DFT results

Ge2SeTe, ultrathin sheet by vdW-DF-cx (remark: doubtful) => ionization energy 4.4 eV